Computed values

[rev-vdW-DF2] OH-modified Si(111) with one Si–OH bond at every surface Si atom, band of the symmetric Mo-O stretch of O bonded to Mo (one mode per cell) at the reacting site after the step O-H* + MoO2Cl2 → O-MoO2Cl* + HCl, simulation cell of 1.2 nm² (remark: an idealized termination; the product may have lower forms): average bond length for the stretching mode = 1.711 Å
[a mean-field microkinetic model on optB88-vdW//rev-vdW-DF2 (worse than guessing on published processes)] Ir growth on Ir(100) by thermal ALD with alternating (EtCp)Ir(cod) and O₃ pulses, doses: 10 Pa for 2 s then 100 Pa for 10 s, with 5 s purges, cod: 1,5-cyclooctadiene (remark: this model missed its lab check; the model has no sink for the precursor's carbon, so any that stays limits growth; no sign that the precursor is stable; near this end, the outcome rests on a by-product's vapour pressure, which is very unsure; near this end, etching may be this functional's error): T_max of the ALD window (temperature scan from 50 to 400 °C) = 375 °C
[PBE0-D3(BJ)//ωB97X-D3(BJ)] gas-phase ligand exchange via proton transfer TaI₅ + (CH₃)₂NNH₂ → Ta(CH₃N(CH₃)NH)I4 + HI (remark: the same calculation in ωB97M-V missed its lab check on activation energies): singlet TS enthalpy at 298 K with respect to the isolated reactants (step 1 of 2) = -12.9 kJ/mol
[r²SCAN+rVV10] amorphous SiO2 with 4.1 OH per nm², band of the C-C stretch of CH3 bonded to C (mixed with the N-C stretch of CH3 bonded to N; the higher in wavenumber of 2 such; 2 modes per cell) at the reacting site before the step O-H* + (O)2Hf(NEtMe)2* → (O)3Hf(NEtMe)* + HNEtMe (earlier: Hf(NEtMe)4 binds at O-H and loses NEtMe as HNEtMe, then the grafted group loses NEtMe as HNEtMe to another O-H), 1.5 nm² cell (remark: such values missed their lab check in r2SCAN+rVV10; one small patch, and a learned potential made the glass): harmonic vibrational frequency (intensity-weighted average) = 1066 cm-1
[DFT-r2SCAN] SiO2 on Si0.5Ge0.5(001) strained to Si, Si dangling bond (backed by two Si and one Ge, a model of the Pb1 centre) near the interface, 1.0 Å into the Si0.5Ge0.5 from interface 1, total charge -1, reaction: Si-H + H in a bond of the channel → bare Si + H2 (remark: one path at one site in one model; the bonds that change differ from those named; the products have a lower arrangement; the same calculation in HSE06 missed its lab check): energy of the final state relative to the neutral dangling bond alone, H2 in the gas and an electron at the conduction edge of Si0.5Ge0.5 = 0.03 eV
[DFT-r2SCAN] amorphous In-Ga-Zn oxide (In:Ga:Zn = 1:4:1), In atom (bonded to 5 O and 1 H; to 6 O without the defect; 2.17 Å from the defect) at an O vacancy holding two H (charge 0; as two H on metals; the missing O was bonded to 1 In, 1 Ga and 2 Zn; nearest metals Zn at 1.9 Å, Zn at 2.0 Å, In at 2.2 Å, Ga at 2.3 Å and Ga at 3.6 Å) (remark: not checked against measurements; a learned potential made the glass; includes a lasting rearrangement of the glass; with the core hole its sign may differ): initial-state In 1s binding energy relative to the average for indium in the defect-free film = 0.36 eV, In 1s binding energy shift in the initial-state approximation, relative to the same atom without the defect = 0.22 eV
[r²SCAN ΔSCF on r²SCAN+rVV10 geometries] clean β-Si₃N₄(101̄0) slab, surface N atom (bonded to 4 Si; 1.9 Å below the adsorbate-free surface's top heavy atom; one of 3 alike) beside intact adsorbed EtOH, at a coverage of 0.76/nm² (remark: its lab check passed, but had no case like this; a bond of the surface opens): binding energy E_b of the nitrogen 1s level with respect to the vacuum level of the surface without adsorbates (calibrated to one measured line) = 404.13 eV, N 1s binding energy shift relative to the substrate peak = 0.61 eV, N 1s XPS shift due to initial-state effects, measured from the substrate's own peak = 1.05 eV, core-hole screening contribution to the N 1s BE shift relative to the substrate signal = -0.44 eV
[DFT (LDA)] TiO₂ in the rutile structure with Ti partially replaced by Dy and Ta (1 and 1, respectively, in 16 formula units), most stable ordering identified (Cm), optimized at zero stress, undistorted rutile axes labeled so that a ≤ b (remark: not checked against measurements; the rutile cell can't hold a distortion that may lower it; functionals disagree on how polar it is; undoped rutile TiO2 comes out much too soft; includes local shifts around the defects): mean Ti polar displacement ⟨u_a⟩ = 0.001 Å, average polar shift of Ti in the b direction = 0.001 Å, c component of the average Ti polar displacement = 0.013 Å
[r²SCAN ΔSCF on r²SCAN+rVV10 geometries] bare θ-TaN(0001), ending in Ta, surface Ta atom (bonded to H and 3 N, and to O of the adsorbate; level with the adsorbate-free surface's top heavy atom) beside reacted acetic acid (split into C2H3O (on Ta), O (on Ta) and H (on Ta)), at a coverage of 1.12/nm² (remark: its lab check passed, but had no case like this; the surface is metastable, as it has a lower form; other products may be lower): Ta 4f7/2 binding energy shift relative to the substrate peak = -0.38 eV, Ta 4f7/2 XPS shift due to initial-state effects, measured from the substrate's own peak = -0.02 eV, core-hole screening contribution to the Ta 4f7/2 BE shift relative to the substrate signal = -0.36 eV
[optB88-vdW//rev-vdW-DF2] CH₃C(CH₂)NCH* → CH₂C(CH₂)NCH* + H* on the Ni/Si-terminated NiSi(010) surface (lattice parameters b < a < c) (remark: the same calculation in rev-vdW-DF2 missed its lab check): intrinsic activation energy of the surface step, from the adsorbed reactant = 1.01 eV
[PBEsol on r²SCAN geometries] AlN(0001) with OH on three in four of the top Al atoms and H₂O on the rest, recoil ejection of H from the surface, PKA: outermost H with 1 H–O bond to the surface, direction: outward normal, cell: 1.00 nm², temperature: 0 K (remark: not checked against measurements): neutral H removal energy at frozen geometry = 5.61 eV
[r²SCAN on HSE06 geometries] baddeleyite (ZrO₂), F on the O site next to N on the O site, charge +1, spin 1/2, on the O site with 3 Zr at a mean 2.09 Å and the O site with 3 Zr at a mean 2.09 Å, about C1 symmetry, nucleus: O with 3 Zr at 2.06 to 2.15 Å, 2.87 Å from the atom with the most spin (remark: this charge is never the stable one): atomic spin population (Voronoi partitioning) = 0.024 electrons
[r²SCAN+rVV10] InP(110) at zero adsorbate coverage, etch step *InCl + Cl2(g) → *InCl-Cl + Cl (on 1 P), where Cl is shared with In (Cl2 splitting its Cl-Cl bond; once the site has reacted with 1 Cl2), cell area 1.47 nm² (remark: not checked against measurements): adsorption energy before reaction (negative if bound) = -0.79 eV, reaction energy from the separated reactants to the product = -2.48 eV
[ωB97X-D3(BJ)] post-reaction complex of the ligand exchange WHCl₅ + AlH₃ → WH₂Cl₄ + AlH₂Cl in the gas phase, multiplicity: singlet: W–Cl separation for the bond that undergoes scission in the reaction = 2.56 Å, MBO of the W–Cl bond that breaks in the reaction = 0.50, Al–H separation for the bond that undergoes scission in the reaction = 2.58 Å, MBO of the Al–H bond that breaks in the reaction = 0.00, r(W–H) for the bond made in the reaction = 1.68 Å, Mayer bond order of the W–H bond formed in the reaction = 0.79
[optB88-vdW//rev-vdW-DF2] reaction Rh(acac)(cod)* → Rh(cyclo[CH2CH2CHCHCH2CHCHCH])(acac)* + H* on Rh(211) precovered with 11.2 H per nm², 1.78 nm² cell, acac: acetylacetonate, cod: 1,5-cyclooctadiene (remark: the same calculation in rev-vdW-DF2 missed its lab check on clean surfaces' barriers; any barrier to entering the layer is left out): E_a,app (from the gas-phase reactant) = -1.09 eV
[PBEsol (partly with r²SCAN force constants) + T-matrix and Boltzmann transport] ZB InAs, Mg interstitial, q = +2, defect density 1×10²⁰ cm⁻³, RTA at 300 K, without phonon-carrier scattering (remark: the same calculation in r2SCAN missed its lab check on dopants that give free carriers; the defect's scattering is probably a little low; the host's gap nearly or wholly closes in this functional): phonon frequency f_50 at 50% of the accumulated κ_ph = 0.89 THz, phonon mean free path at 50% cumulative thermal conductivity = 400 nm
[transition-state theory on r²SCAN+rVV10] (110) surface of GaP, otherwise clean, reaction C2H5* + H* → C2H6(g) (recombinative desorption) at two bonded surface atoms (Ga-C2H5 and P-H), simulation cell of area 1.25 nm² (remark: this method missed its lab check on barriers; a higher saddle may lie on the way): log_10 of the elementary rate constant k in s⁻¹ for passage over the barrier at T = 400 °C = 0.0, log_10 of the elementary rate constant k in s⁻¹ for passage over the barrier at T = 550 °C = 2.3, log_10 of the elementary rate constant k in s⁻¹ for passage over the barrier at T = 700 °C = 3.9
[r²SCAN+rVV10] SiMe2(NMe2)2 adsorbed on fluorinated bixbyite In2O3(111), with 3.4 bridging F per nm², intact molecule, surface coverage 0.56 nm^-2 (remark: a bond of the surface opens): substrate deformation energy E_def,sub = 0.52 eV, deformation energy of the adsorbate = 0.77 eV, interaction term of the adsorption energy, with adsorbate and surface in their deformed geometries = -2.82 eV, nonlocal dispersion contribution to the adsorption energy = -0.80 eV
[DD-r²SCAN] alpha-Al2O3 in R-3c, Zn on Al's site next to a vacancy of Al, in its lowest form at each charge (remark: the supercell may bias an open shell's anisotropy; not checked against measurements): min eig(P_ij), elastic dipole tensor, q = -2, E_F − E_VBM = 0 (positive for expansion) = 6.6 eV, elastic dipole tensor, middle principal component, q = -2, E_F at VBM, positive if the defect expands the lattice = 21.5 eV, P_1 in the -2 charge state for E_F = E_v (elastic dipole principal values ordered P_1 ≥ P_2 ≥ P_3, positive for dilatation of the crystal) = 24.3 eV
[LAK on r²SCAN geometries] amorphous In-Ga-Zn oxide (In:Ga:Zn = 4:1:1), In atom (bonded to 6 O at 2.07 to 2.48 Å), defect-free, quenched sample 5 (remark: such values missed their lab check, which had only other elements; a learned potential made the glass): ¹¹⁵In C_Q = -158 MHz
[r²SCAN+rVV10] SiMe3Cl adsorbed on bare diamond(100), with symmetric dimers (2×1), coverage 0.99 per nm², intact (remark: a lower magnetic state wasn't used; at best metastable, as a reacted form is lower in r2SCAN+rVV10): net Bader charge of the adsorbate = 0.00 e, vacuum level shift upon adsorption = -0.60 eV
[r²SCAN+rVV10 on rescaled r²SCAN geometries] IrO₂ in #136, P interstitial, lowest-energy site, P coordinated by 3 O, host Ir atoms relaxed off their lattice sites, P2(g) reference (remark: not checked against measurements): E_sol (no ZPE) = 0.63 eV, heat of solution with the ZPE correction calculated in r2SCAN = 0.72 eV
[rev-vdW-DF2] Rh in place of one Cu atom 1.2 Å below the Cu(110) surface: height h of Rh above the top atoms of the bare surface = -1.12 Å, Rh displacement from the ideal lattice site = 0.04 Å, minimum Rh–Cu interatomic distance = 2.53 Å, partial charge on Rh from Bader analysis = -0.37 e, maximum host-atom displacement = 0.06 Å
[optB88-vdW//rev-vdW-DF2] Hf(MeCp)2(NH) adsorbed on Hf/N-terminated HfN(100) (remark: the same calculation in rev-vdW-DF2 missed its lab check; an adsorbate's ring lies on the surface, and has nearly left its metal): formation energy taking Hf(s), CH₄(g), NH₃(g) and H₂(g) as the reference states = 7.71 eV